DFT results

r²SCAN+rVV10 run on zinc-blende InSb in F-43m finished: formation energy = -0.20 eV/atom; vs experiment: formation enthalpy -30.5 kJ/mol (cubic, 298 K)
a learned potential, quasi-harmonic to first order, on a structure that the potential relaxed and DFT didn't run on NiSi2P3 in Imm2 finished: mean linear thermal expansion at 300 K by a learned potential = 2.8 10⁻⁶/K, mean linear thermal expansion from 300 to 1000 K by a learned potential = 3.9 10⁻⁶/K, mean Grüneisen parameter at 300 K by a learned potential = 0.49, thermal pressure coefficient at 300 K by a learned potential = 0.95 MPa/K, thermal expansion along a at 300 K by a learned potential = 2.1 10⁻⁶/K, thermal expansion along b at 300 K by a learned potential = 1.8 10⁻⁶/K
HSE06 run on K2TlPO4 in Imm2 finished: calculated least direct gap = 5.04 eV, density = 4.41 g/cm³, energy above competing phases = 25 meV/atom
isotropic Eliashberg theory in PBEsol run on LiGa2Ge2 in P3m1 finished: superconducting temperature by isotropic Eliashberg theory = 1.0 K
r²SCAN+rVV10, calibrated run on Cs2SnH2F4 in C2/m finished: isomer shift of ¹¹⁹Sn = 1.13 mm/s
r2SCAN run on Ac2Zr3O9 in Pmma finished: calculated band gap = 4.13 eV
r²SCAN+rVV10, from the optical spectrum run on RbW4S8 in P-1, wavelength: 633, thickness: 10 finished: plasma energy of the free electrons = 1.58 eV
r²SCAN+D4 run on CuZnSeBr in Pmmn finished: volume = 22.5 Å³/atom
r2SCAN run on cubic Sr2MgMoO6 finished: formation energy = -2.89 eV/atom
r²SCAN+rVV10 run on joséite-B (Bi4Te2S) finished: density = 8.15 g/cm³, energy above competing phases = 7 meV/atom, cohesive energy = 2.85 eV/atom, states at Fermi level = 0.02 per eV per atom; vs experiment: density 8.44 g/cm³ (joséite-B)
r2SCAN run on Ruddlesden-Popper Ba2PbO4 in I4/mmm finished: mean mass of the heavier carrier = 2.04 mₑ
r²SCAN+rVV10 run on Cs2CdI2Cl2 in I4/mmm finished: volume = 37.9 Å³/atom
r2SCAN run on Li3Sn in R-3m finished: share of sunlight that a flat surface absorbs = 53 %, plasmonic quality −ε1/ε2 at 555 nm = 0.00, reflectance at 555 nm = 29 %, transmittance of daylight through a film 10 nm thick = 45 %, contrast of the reflectance between polarisations at 555 nm = 28 points, ratio of the second-greatest to the greatest of the three principal plasma energies = 1
r²SCAN+rVV10 run on GeSb2Se4 in R-3m finished: formation energy = -0.24 eV/atom
r²SCAN+D4 run on LiI3 in P42/mcm finished: volume = 47.0 Å³/atom
r²SCAN, from the Fermi surface run on MoRh2B2 in P31 finished: mean plasma frequency = 1.57 eV
r²SCAN+rVV10, averaged at 300 K run on NiAs-type MgS finished: mean hole mass = 1.51 mₑ
HSE06 run on La4Nb3O12(AsO4) in P-4 finished: calculated band gap = 5.76 eV
r2SCAN run on SrS3 in P-421m finished: volume = 22.6 Å³/atom
r2SCAN run on K2AgNbO4 in Amm2 finished: static dielectric constant = 26.5
PBEsol, for the best-conducting or the mean polarisation run on Na2InSn in Pmmm, wavelength: 633, thickness: 10 finished: energy of the lowest plasmon for the best-conducting or the mean polarisation = 10.61 eV
r2SCAN run on YNi2 in I4/mmm, element: Ni finished: mean screening shift of Ni 2p3/2 = -0.19 eV
PBEsol run on ScTiMo2C4 in P-3m1 finished: logarithmic mean energy of the phonons that couple = 33.9 meV, London penetration depth without defects = 86 nm, coherence length without defects = 8 nm, spread of the superconducting gap over the Fermi surface = 24 %, product of λ and the phonons' mean square energy = 2041 meV²
HSE06 run on BeTiO3 in Cmcm (remark: without LO-TO splitting) finished: highest zone-center phonon frequency = 1034 cm-1